Mn3Pt4Au [Pmmm]
functional: r2SCAN
net moment: 0.57 μB/atom

tetragonal RuCoLaGe₂ [I4̄m2]
functional: r2SCAN
field gradient Vzz (Ge): 8.10 ×10²¹ V/m²
field gradient's asymmetry (Ge): 0.63
quadrupole coupling size (Ge): 38.4 MHz
highest NQR line (Ge): 6.18 MHz

triclinic C₅H₁₆N₂O₁₀Te₂V₂ [P1̄]
functional: r2SCAN+U+rVV10
electrons per atom (filled shells, Te 5p): 1.8
band centre from the valence band top (filled shells, Te 5p): -4.23 eV

triclinic C₂₆H₂₈CoN₆O₈ [P1̄]
functional: r2SCAN+rVV10 shifted to the HSE06 gap
refractive index at long wavelengths: 1.73
electronic permittivity: 2.98
refractive index at 589 nm: 1.77
birefringence at long wavelengths: 0.287
birefringence at 589 nm: 0.326
Abbe number: 23